Compound  Symmetry  Case  Functional  Result
PAsO4  Pnma  -2.4% biaxial strain in the (001) plane, other dimensions held  PBE+D3(BJ)  hole effective mass (harmonic mean over directions) 2.981 m_0; E_strain 6.809 meV/atom; direction-averaged in-plane stress σip (positive for tension) -3.739 GPa
Zr3Si3N8  R-3m  -  PET-MAD-S 1.6+D3(BJ) (machine-learned potential)  second-order elastic constant C44 71.37 GPa; ν_VRH 0.345; longitudinal wave velocity of the polycrystalline aggregate 8.187 km/s; vt (polycrystal) 3.984 km/s; elastic Debye temperature θD 603.1 K
Rb2Ca2AsSb  P4mm  -  DFT-LDA  computed bandgap energy 1.5 eV
Nd2AlGaO6  R-3  (0001) biaxial strain, ε = +3%  revTPSS  net magnetic moment μ 0.6 μB per atom
PdPt3SiGe3  Pm  (001) biaxial strain, ε = -1.5%  r2SCAN meta-GGA  d_max from Ge to its first coordination shell 2.959 Å; lattice strain perpendicular to the (001) planes 1.713 %
Gd5Ga2As  Amm2  -  PBE+U  largest atomic spin magnetic moment 7.070 Bohr magnetons
hcp Pt  P63/mmc  -  optB88-vdW  density of electronic states g(E) within roughly 0.2 eV on either side of the Fermi level 1.978 states/eV per atom; Fermi velocity averaged over the Fermi surface 3.602 10⁵ m/s
Ge4SnSiN8  R3m  (0001) biaxial strain, ε = +1%  revPBE  effective mass of electrons 0.18 m_0
delafossite AgInO2  R-3m  +1% biaxial strain in the (0001) plane  DFT (PBEsol)  E_strain 1.605 meV/atom; direction-averaged in-plane stress σip (positive for tension) 1.879 GPa
TiTaWSi6  P2  -  DFT-LDA  formation energy per atom -0.6 eV atom⁻¹
Na2CaOF2  P4/mmm  (001) biaxial strain, ε = -0.5%  PET-OMat-S+D3(BJ) (machine-learned potential)  average volume per atom 16 A^3/atom
MoC  F-43m  -  DFT (PBEsol)  average volume per atom 13 A^3/atom
Ga5AsSb4  P4/mmm  at the lattice parameters of In5AsSb4  DFT-LDA  density of electronic states g(E) within roughly 0.2 eV on either side of the Fermi level 0.492 states/eV per atom
ThOs2B2  Fddd  (010) biaxial strain, ε = +1.5%  r2SCAN meta-GGA  a 6.693 Å; b-axis length 8.976 Å; lattice parameter c 10.29 Å; mass per unit volume 13.63 g/cm^3; mean nearest-neighbour distance 2.265 Å; minimum distance from B to its nearest neighbors 2.120 Å
CsBiRe2O8  P-3m1  (0001) biaxial strain, ε = +1.5%  r2SCAN meta-GGA  a 6.003 Å; lattice parameter c 8.530 Å; mass per unit volume 5.253 g/cm^3; mean nearest-neighbour distance 1.943 Å; minimum distance from O to its nearest neighbors 1.742 Å; d_max from O to its first coordination shell 1.791 Å
CSi5  P3m1  -  r2SCAN meta-GGA  average volume per atom 17 A^3/atom